Computed values

formula, space group, method, remark, excess enthalpy over a mechanical mixture of Pmm2 GeSi3C3Sn and Pmm2 GePb3C3Sn [meV/atom]
GePb2SiC3Sn, Pmm2, r2SCAN+rVV10, doubtful: it includes the strain energy of another functional's geometry, 65.98